Calculated properties

| compound | system | functional | remark | result |
|---|---|---|---|---|
| amorphous In-Ga-Zn-O (In:Ga:Zn = 4:2:3) | In atom (bonded to 5 O; 3.18 Å from the defect) at interstitial H (charge -1; as H on metal; nearest metals Zn at 1.7 Å, Zn at 1.8 Å, In at 2.4 Å, In at 3.2 Å and Ga at 3.2 Å) | HSE06 on r2SCAN geometries | such values missed their lab check, which had only other elements; a learned potential made the glass; usually not the lowest form at this charge; includes a lasting rearrangement of the glass | quadrupole coupling constant C_Q of ¹¹⁵In 166 MHz |
| glassy InGaZnO4 | In atom (bonded to 4 O; to 5 O without the defect; 2.44 Å from the defect) at an O vacancy holding one H (charge +1; as H on metal; the missing O was bonded to 3 In and 1 Zn; nearest metals Zn at 1.9 Å, In at 2.0 Å, In at 2.4 Å, In at 2.4 Å and Ga at 3.5 Å) | LAK on r2SCAN geometries | such values missed their lab check, which had only other elements; a learned potential made the glass | quadrupole coupling constant C_Q of ¹¹⁵In 333 MHz |
| amorphous In-Ga-Zn-O (In:Ga:Zn = 4:1:1) | In atom (bonded to 5 O; to 6 O without the defect; 2.55 Å from the defect) at an O vacancy holding one H (charge -1; as H on metal; the missing O was bonded to 3 In and 1 Zn; nearest metals Ga at 1.7 Å, In at 1.7 Å, In at 2.5 Å, In at 2.9 Å and Zn at 3.2 Å) | r2SCAN | such values missed their lab check, which had only other elements; a learned potential made the glass; metals trap two of the electrons, and in HSE06 such forms are almost never as stable as charge +1 | quadrupole coupling constant C_Q of ¹¹⁵In 401 MHz; electric-field-gradient (EFG) asymmetry η 0.48 |
| glassy In2O3 | In atom (bonded to 4 O and 1 H; to 5 O without the defect; 1.86 Å from the defect) at interstitial H (charge -1; as H on metal; nearest metals In at 1.8 Å, In at 1.9 Å, In at 2.8 Å, In at 2.9 Å and In at 3.5 Å) | r2SCAN | such values missed their lab check, which had only other elements; a learned potential made the glass; usually not the lowest form at this charge | quadrupole coupling constant C_Q of ¹¹⁵In -202 MHz; electric-field-gradient (EFG) asymmetry η 0.71 |